First-principles data

Compound, System, Functional, Remark, Result
bare Ta(110) slab, "C atom (bonded to 3 H and Si; one of 5 alike) of intact adsorbed SiMe3(NHSiMe3), coverage 0.81 per nm²", PBEsol ΔSCF on r2SCAN+rVV10 geometries, "its lab check passed, but had no case like this; the hole is probably overscreened in this small cell; a charge-transfer final state, so the main line may lie higher", "E_B(C 1s) (E_F = 0, calibrated to one experimental line) 285.13 eV"
bare α-Al2O3(0001), "C atom (bonded to 2 H, N and C) of intact adsorbed HNEtMe, coverage 0.73 per nm²", PBEsol ΔSCF on r2SCAN+rVV10 geometries, -, "E_B(C 1s) (adsorbate-free surface E_vac = 0, calibrated to one experimental line) 291.64 eV"
O(2×1)/Mo(110) with threefold-hollow adsorption at θ_O = 0.5, "C atom (in C3H8N; bonded to 3 H and C) of reacted Hf(NEtMe)4 (split into C9H24HfN3 (on Mo and O) and C3H8N (on Mo)), coverage 0.55 per nm²", RPBE ΔSCF on r2SCAN+rVV10 geometries, "its lab check passed, but had no case like this; other products may be lower", "E_B(C 1s) (E_F = 0, calibrated to one experimental line) 284.77 eV"
bare Al(111), "C atom (in C11H10Co2O5; bonded to 3 H and C; one of 3 alike) of the adsorbed product of the step CCTBA → CO* + C11H10Co2O5* (CCTBA dissociates at its Co-C bond), coverage 0.91 per nm²", PBEsol ΔSCF on r2SCAN+rVV10 geometries, "its lab check passed, but had no case like this; the product may have lower forms", "E_B(C 1s) (E_F = 0, calibrated to one experimental line) 284.62 eV"
Si(100)-(2×1) slab with one NH₂ at the same end of every dimer in a row and one H at the opposite end, "C atom (bonded to 3 H and Ga; one of 3 alike) of intact adsorbed GaMe3, coverage 0.85 per nm²", HSE06 ΔSCF on r2SCAN+rVV10 geometries, "its lab check passed, but had no case like this", "E_B(C 1s) (adsorbate-free surface E_vac = 0, calibrated to one experimental line) 287.41 eV"
"hydroxylated hexagonal La2O3(0001), with 10.0 OH per nm²", "C atom (in C4H12N2Ti; bonded to 3 H and N; one of 4 alike) of the adsorbed product of the step O-H* + O-Ti(NMe2)3* → (O)2Ti(NMe2)2* + HNMe2 (earlier: Ti(NMe2)4 binds at O-H and loses NMe2 as HNMe2), coverage 0.83 per nm²", PBEsol ΔSCF on r2SCAN+rVV10 geometries, "its lab check passed, but had no case like this; one of several forms of this termination; the surface is metastable, as it has a lower form; the product may have lower forms; a little less sure, as it converged slowly", "E_B(C 1s) (adsorbate-free surface E_vac = 0, calibrated to one experimental line) 289.66 eV"
bare Cu(111) slab, "C atom (bonded to H, 2 C and La; one of 15 alike) of intact adsorbed LaCp3, coverage 1.14 per nm²", PBEsol ΔSCF on r2SCAN+rVV10 geometries, "its lab check passed, but had no case like this; at best metastable, as a reacted form is lower", "E_B(C 1s) (E_F = 0, calibrated to one experimental line) 283.52 eV"
bare RuAl(110), "C atom (bonded to H, 2 C and Ru, and to Ru of the surface) of intact adsorbed (2,4-dimethylpentadienyl)(ethylcyclopentadienyl)ruthenium, coverage 1.00 per nm²", PBEsol ΔSCF on r2SCAN+rVV10 geometries, "its lab check passed, but had no case like this; partly dissociated, with a bond stretched by over 18%", "E_B(C 1s) (E_F = 0, calibrated to one experimental line) 284.97 eV"
hydroxylated (001) surface of anatase TiO₂ with 4.7 terminal OH groups per nm², "C atom (bonded to 2 H, C and S) of intact adsorbed HexSH, coverage 0.78 per nm²", HSE06 ΔSCF on r2SCAN+rVV10 geometries, "its lab check passed, but had no case like this; the real surface's full reconstruction is left out", "E_B(C 1s) (adsorbate-free surface E_vac = 0, calibrated to one experimental line) 290.98 eV"
SiO₂/Si(001) interface, added C atom (bonded to 1 H at 1.12 Å and 3 Si at 1.92 to 1.95 Å; 4.1 Å into the Si from the interface) at C on Si's site with added H (charge -1; 3.8 Å into the Si from the interface) in a stack, PBEsol ΔSCF on HSE06 geometries, atoms' shifts narrowly missed their lab check; one small model of the interface, "C 1s peak position in binding energy (zero at the Si VBM, one-point experimental calibration) 283.01 eV"
"bare cubic TaN(100), distorted", "C atom (bonded to 3 H and N; one of 4 alike) of intact adsorbed Hf(NEtMe)4, coverage 0.65 per nm²", RPBE ΔSCF on r2SCAN+rVV10 geometries, "its lab check passed, but had no case like this; the thin slab distorts; the surface is metastable, as it has a lower form; the slab is probably too thin, so it may be 0.4 eV off; the hole is probably overscreened in this small cell", "E_B(C 1s) (E_F = 0, calibrated to one experimental line) 286.16 eV"
"aminated m-HfO₂(001) (3.8 μ-NH₂ nm⁻², 3.8 μ-OH nm⁻²)", "C atom (bonded to H and 2 C) of intact adsorbed acetylacetone (enol), coverage 0.95 per nm²", PBEsol ΔSCF on r2SCAN+rVV10 geometries, "its lab check passed, but had no case like this; the surface is metastable, as it has a lower form; at best metastable, as a reacted form is lower", "E_B(C 1s) (adsorbate-free surface E_vac = 0, calibrated to one experimental line) 289.89 eV"
α-quartz SiO2(0001) with 9.7 F per nm², "C atom (bonded to 3 H and O) of intact adsorbed MeOH, coverage 0.70 per nm²", PBEsol ΔSCF on r2SCAN+rVV10 geometries, "its lab check passed, but had no case like this", "E_B(C 1s) (adsorbate-free surface E_vac = 0, calibrated to one experimental line) 293.01 eV"
"Si₃N₄(10-10) (β phase, NH₂: 4.5 nm⁻², NH: 4.5 nm⁻²)", "C atom (bonded to 3 H and Al; C-Al 1.98 Å) of intact adsorbed AlMe2Cl, coverage 0.76 per nm²", HSE06 ΔSCF on r2SCAN+rVV10 geometries, "its lab check passed, but had no case like this", "E_B(C 1s) (adsorbate-free surface E_vac = 0, calibrated to one experimental line) 287.80 eV"
"(0001) face of wurtzite-structure ZnO after hydroxylation, carrying 5.6 OH bridges per nm²", "C atom (in C7H19N2Sn; bonded to 3 H and N; one of 4 alike) of the adsorbed product of the step O-H* + Sn(iPr)(NMe2)3 → O-Sn(iPr)(NMe2)2* + HNMe2, coverage 0.92 per nm²", PBEsol ΔSCF on r2SCAN+rVV10 geometries, "its lab check passed, but had no case like this; the slab has an unscreened polarization field; the slab's own field lowers the top's lines by roughly 0.2 eV against the substrate's; the product may have lower forms", "E_B(C 1s) (adsorbate-free surface E_vac = 0, calibrated to one experimental line) 288.84 eV"
bare GaN(10-10), "C atom (bonded to 3 H and Pt; C-Pt 2.07 Å) of intact adsorbed Pt(MeCp)Me3, coverage 1.01 per nm²", PBEsol ΔSCF on r2SCAN+rVV10 geometries, "its lab check passed, but had no case like this; partly dissociated, with a bond stretched by over 18%; at best metastable, as a reacted form is lower", "E_B(C 1s) (adsorbate-free surface E_vac = 0, calibrated to one experimental line) 289.35 eV"
bare Pt(111) slab, "C atom (bonded to 3 H and C; one of 2 alike) of intact adsorbed iPrOH, coverage 0.94 per nm²", RPBE ΔSCF on r2SCAN+rVV10 geometries, -, "E_B(C 1s) (E_F = 0, calibrated to one experimental line) 284.16 eV"
amorphous InGaZnO₄ with a surface OH density of 6.9 nm⁻², "C atom (in C8H23N2Si; bonded to 3 H and C; one of 4 alike) of reacted SiH2(NEt2)2 (turned into C8H23N2Si (with H from the slab, on Ga and O)), coverage 0.43 per nm²", PBEsol ΔSCF on r2SCAN+rVV10 geometries, "its lab check passed, but had no case like this; one small patch, and a learned potential made the glass; the surface is metastable, as it has a lower form; other products may be lower", "E_B(C 1s) (adsorbate-free surface E_vac = 0, calibrated to one experimental line) 289.81 eV"
"diamond(100)-(2×1), with one H on each dimer atom", "surface C atom (bonded to 3 C, and to O of the adsorbate; level with the adsorbate-free surface's top heavy atom) beside reacted atomic O (turned into OH (with H from the slab, on C)), coverage 0.99 per nm²", r2SCAN ΔSCF on r2SCAN+rVV10 geometries, other products may be lower, "E_B(C 1s) (adsorbate-free surface E_vac = 0, calibrated to one experimental line) 289.88 eV; C 1s BE shift from the substrate signal 1.58 eV; C 1s initial-state shift vs. the substrate line 1.41 eV; C 1s XPS shift due to final-state effects, measured from the substrate's own peak 0.17 eV"
bare Ag(111) slab, "C atom (in C2H5; bonded to 2 H and C, and to Ag of the surface) of the adsorbed product of the step ZnEt2 → ZnEt* + Et*, coverage 0.87 per nm²", r2SCAN ΔSCF on r2SCAN+rVV10 geometries, "its lab check passed, but had no case like this; the product may have lower forms", "E_B(C 1s) (E_F = 0, calibrated to one experimental line) 282.71 eV"
bare bixbyite In2O3(111), "C atom (bonded to 3 H and C; C-C 1.51 Å) of intact adsorbed iPrOH, coverage 0.56 per nm²", r2SCAN ΔSCF on r2SCAN+rVV10 geometries, -, "E_B(C 1s) (adsorbate-free surface E_vac = 0, calibrated to one experimental line) 290.43 eV"
bare W(110), "C atom (bonded to H and 2 C, and to 2 W of the surface) of intact adsorbed benzaldehyde, coverage 0.88 per nm²", r2SCAN ΔSCF on r2SCAN+rVV10 geometries, "its lab check passed, but had no case like this", "E_B(C 1s) (E_F = 0, calibrated to one experimental line) 284.60 eV"
"bare NiSi(010), in the setting Pnma, whose b is the shortest axis", "C atom (bonded to N and 3 C) of intact adsorbed tBuNH2, coverage 0.89 per nm²", RPBE ΔSCF on r2SCAN+rVV10 geometries, "its lab check passed, but had no case like this; the thin slab distorts; the surface is metastable, as it has a lower form; the hole is probably overscreened in this small cell", "E_B(C 1s) (E_F = 0, calibrated to one experimental line) 287.01 eV"
bare Co(0001) slab, "C atom (bonded to 3 H and N; one of 2 alike) of intact adsorbed HNMe2, coverage 1.19 per nm²", r2SCAN ΔSCF on r2SCAN+rVV10 geometries, "its lab check passed, but had no case like this", "E_B(C 1s) (E_F = 0, calibrated to one experimental line) 285.67 eV"
fluorinated (111)-oriented bixbyite Y₂O₃ surface with 3.1 μ-F per nm², "C atom (in C2H3O2; bonded to 2 O and C) of reacted acetic acid (split into C2H3O2 (on Y) and H (on O)), coverage 0.52 per nm²", PBEsol ΔSCF on r2SCAN+rVV10 geometries, "its lab check passed, but had no case like this; other products may be lower; less sure, as electrons probably drifted into a level that the hole pulls down", "E_B(C 1s) (adsorbate-free surface E_vac = 0, calibrated to one experimental line) 293.39 eV"
bare (001) surface of C54-TiSi₂, "C atom (bonded to 3 H and N; C-N 1.44 Å) of intact adsorbed SiH(NMe2)3, coverage 0.64 per nm²", RPBE ΔSCF on r2SCAN+rVV10 geometries, "its lab check passed, but had no case like this; the thin slab distorts; the surface is metastable, as it has a lower form", "E_B(C 1s) (E_F = 0, calibrated to one experimental line) 286.25 eV"
(2×1)-reconstructed Si₀.₅Ge₀.₅(100) with each dimer atom capped by a single H, "C atom (in C4H9O; bonded to O and 3 C) of reacted tBuOH (split into C4H9O (on Si) and H (on Ge)), coverage 0.82 per nm²", PBEsol ΔSCF on r2SCAN+rVV10 geometries, one random arrangement of the alloy; other products may be lower, "E_B(C 1s) (adsorbate-free surface E_vac = 0, calibrated to one experimental line) 291.39 eV"
Ru(0001) with one hcp-bound O atom per four top-layer Ru atoms (2×2 periodicity), "C atom (in C6H8Ru; bonded to 2 H and 2 C; one of 2 alike) of reacted (benzene)(1,3-cyclohexadiene)ruthenium (split into C6H8Ru (on O and Ru) and C6H6 (with no bond to the surface)), coverage 0.99 per nm²", RPBE ΔSCF on r2SCAN+rVV10 geometries, "its lab check passed, but had no case like this; other products may be lower", "E_B(C 1s) (E_F = 0, calibrated to one experimental line) 284.92 eV"
bare Ir(111), "C atom (in CO; bonded to O, and to Ir of the surface) of the adsorbed product of the step Ni(CO)4 → Ni(CO)3* + CO*, coverage 0.98 per nm²", PBEsol ΔSCF on r2SCAN+rVV10 geometries, "its lab check passed, but had no case like this; the product may have lower forms", "E_B(C 1s) (E_F = 0, calibrated to one experimental line) 286.13 eV"
gaseous dicobalt octacarbonyl (Co2(CO)8), "C atom (bonded to O and Co; one of 6 alike), isolated molecule", r2SCAN ΔSCF on r2SCAN+rVV10 geometries, -, "E_B(C 1s) (E_vac = 0, calibrated to one experimental line) 293.85 eV; C 1s BE shift from C with 4 bonded H neighbors in CH₄ vapor 3.01 eV; C 1s XPS shift due to initial-state effects, relative to C with 4 bonded H neighbors in CH₄ vapor 4.58 eV; final-state effect on the C 1s core-electron binding energy shift from C bonded to 4 H in gaseous CH₄ -1.57 eV"
"bare, unpassivated (111) Cu₂O", "C atom (bonded to 3 H and C) of intact adsorbed acetic acid, coverage 0.81 per nm²", HSE06 ΔSCF on r2SCAN+rVV10 geometries, "its lab check passed, but had no case like this; another termination may be more stable; the surface is metastable, as it has a lower form; includes a rearrangement of the slab; less sure, as electrons probably drifted into a level that the hole pulls down", "E_B(C 1s) (adsorbate-free surface E_vac = 0, calibrated to one experimental line) 291.28 eV"
"Ge(100)-p(2×2) (clean, buckled dimers)", "C atom (bonded to 3 H and Al; one of 2 alike) of intact adsorbed AlMe2(OiPr), coverage 0.78 per nm²", HSE06 ΔSCF on r2SCAN+rVV10 geometries, "its lab check passed, but had no case like this", "E_B(C 1s) (adsorbate-free surface E_vac = 0, calibrated to one experimental line) 287.96 eV"